First-principles data

InIr7 (space group Fm-3m, No. 225), lattice parameters set to Pt7In values by TASK (remark: doubtful) → mean density of states in a window of roughly ±0.2 eV centred on EF 0.729 states/eV per atom
Ni2Pt2Fe3Mn3 (space group P4mm, No. 99), P = 3 GPa by HSE03 → mean density of states in a window of roughly ±0.2 eV centred on EF 0.337 states/eV per atom, spin polarization near EF -32.00 %, highest spin magnetic moment among all atomic sites 4.053 μ_B
fcc titanium by DFT-r2SCAN → mean density of states in a window of roughly ±0.2 eV centred on EF 1.568 states/eV per atom, mean Fermi velocity ⟨vF⟩ 3.487 10⁵ m/s, VRH shear modulus G 39.44 GPa, Young's modulus (Voigt–Reuss–Hill average) 106.1 GPa, C11 137.8 GPa, C12 101.9 GPa [experiment: Ti (P63/mmc): shear modulus = 44.8 GPa (polycrystal, annealed), Young's modulus = 115.7 GPa (isotropic)]
AlPtV (space group P63/mmc, No. 194), lattice parameters set to MnPtAl values by AM05+SOC → mean density of states in a window of roughly ±0.2 eV centred on EF 1.185 states/eV per atom, highest spin magnetic moment among all atomic sites 0.395 μ_B, magnitude of the largest atomic orbital magnetic moment 0.014 μ_B
Cu2NbTi3 (space group P4/mmm, No. 123), (100) biaxial strain, ε∥ = +2.4%, ε⊥ = 0 by DFT-r2SCAN → mean density of states in a window of roughly ±0.2 eV centred on EF 1.496 states/eV per atom
TiZrTaSe6 (space group P3m1) by GAM → mean density of states in a window of roughly ±0.2 eV centred on EF 0.408 states/eV per atom
Pt2CoFe3 (space group C2/m, No. 12) by rVV10 → mean density of states in a window of roughly ±0.2 eV centred on EF 1.010 states/eV per atom, spin polarization near EF -28.38 %, highest spin magnetic moment among all atomic sites 2.679 μ_B
W (wolfram) (space group Im-3m, No. 229), ε_[110] = -1%, uniaxial by DFT-r2SCAN → mean density of states in a window of roughly ±0.2 eV centred on EF 0.391 states/eV per atom, mean Fermi velocity ⟨vF⟩ 8.457 10⁵ m/s, E(ε) − E(0) 2.397 meV per atom, stress along the uniaxial loading direction (positive for tension) -4.636 GPa